DFT results

PtNbS$_4$ (P2/m) / PBE+D3(BJ) / ΔH$_f$ -0.64 eV per atom
Ta6AlGeC4 (P-6m2) / LAK (remark: doubtful: it includes the strain energy of another functional's geometry) / ΔH$_f$ -0.56 eV per atom
BiMg$_2$Te$_2$ (P6$_3$/mmc) / optB88-vdW (remark: doubtful: it includes the strain energy of another functional's geometry) / ΔH$_f$ -0.32 eV per atom
ordered Ba$_{1.5}$Sr$_{1.5}$GeS (P$\bar{4}$m2) / DFT (PBE) / ΔH$_f$ -0.85 eV per atom
ordered SrTi$_{0.5}$Zr$_{0.5}$O$_3$ (P4/mmm) / MACE-MPA-0 (machine-learned potential) / ΔH$_f$ -3.30 eV per atom
Cu2InAlTe4 (I-4) / SevenNet-l3i5 (machine-learned potential) / ΔH$_f$ -0.32 eV per atom
LaYSc2O6 (P4/mmm) / DFT (PBE) (remark: doubtful: it includes the strain energy of another functional's geometry) / ΔH$_f$ -3.19 eV per atom
Al$_3$Co$_2$Ti (P$\bar{3}$m1) / MACE-MPA-0 (machine-learned potential) / ΔH$_f$ -0.21 eV per atom